Hf2RhZr in #123, -0.8% uniaxial strain along [110] by HSEsol+SOC -> density of states N(E) averaged over approximately EF ± 0.2 eV 0.673 states/eV per atom, ⟨vF⟩ 4.100 10⁵ m/s, ΔE vs. the undeformed cell 0.616 meV/atom, stress along the uniaxial loading direction (positive for tension) -1.272 GPa
CMgScZr2 in #123 by SCAN -> density of states N(E) averaged over approximately EF ± 0.2 eV 0.506 states/eV per atom
TiV2W in #225, at 3 GPa by HSE06 -> density of states N(E) averaged over approximately EF ± 0.2 eV 1.316 states/eV per atom, ⟨vF⟩ 4.656 10⁵ m/s
ScW in P4/nmm by PBEsol -> density of states N(E) averaged over approximately EF ± 0.2 eV 0.822 states/eV per atom, ⟨vF⟩ 3.224 10⁵ m/s, direction-averaged ωp 3.685 eV, in-plane Drude plasma frequency 4.117 eV, bare c-axis plasma frequency ωp,c 2.615 eV, bulk resistivity × MFP, directional mean 15.12 10⁻¹⁶ Ω m²
Y2Ru3Ni in R-3m by optB88-vdW -> density of states N(E) averaged over approximately EF ± 0.2 eV 0.738 states/eV per atom
Hf2TiNbN4 in P3m1 by AM05 -> density of states N(E) averaged over approximately EF ± 0.2 eV 0.387 states/eV per atom
β-MoB in Cmcm, +3.6% biaxial strain in the (100) plane by WC -> density of states N(E) averaged over approximately EF ± 0.2 eV 0.497 states/eV per atom, ⟨vF⟩ 5.488 10⁵ m/s
As4BGa2In in #160, -2.4% biaxial strain in the (0001) plane, other dimensions held by optB86b-vdW -> density of states N(E) averaged over approximately EF ± 0.2 eV 0.034 states/eV per atom
In2As in P63/mmc by HSE06 (remark: doubtful) -> density of states N(E) averaged over approximately EF ± 0.2 eV 0.294 states/eV per atom
Hf3TiN in Pm-3m by MVS -> density of states N(E) averaged over approximately EF ± 0.2 eV 0.860 states/eV per atom
C2LaRu in #38, on the lattice of LaCoC2 by r2SCAN -> density of states N(E) averaged over approximately EF ± 0.2 eV 0.379 states/eV per atom, ⟨vF⟩ 4.337 10⁵ m/s, direction-averaged ωp 3.986 eV, bulk resistivity × MFP, directional mean 15.46 10⁻¹⁶ Ω m²
AlCu2 in #225, on the lattice of Au2Al by MS2 -> density of states N(E) averaged over approximately EF ± 0.2 eV 0.446 states/eV per atom, ⟨vF⟩ 10.14 10⁵ m/s
InY2 in #194, -1.2% uniaxial strain along [1-100] by vdW-DF3-opt2 -> density of states N(E) averaged over approximately EF ± 0.2 eV 1.448 states/eV per atom
AgPd3 in #25 by HSEsol+SOC -> density of states N(E) averaged over approximately EF ± 0.2 eV 0.674 states/eV per atom, ⟨vF⟩ 4.154 10⁵ m/s
TaAg2Ga3 in P4mm, on the lattice of TaAg2Al3 by AM05+SOC (remark: doubtful) -> density of states N(E) averaged over approximately EF ± 0.2 eV 0.444 states/eV per atom
W3P in Pm-3n by PBEsol -> density of states N(E) averaged over approximately EF ± 0.2 eV 0.553 states/eV per atom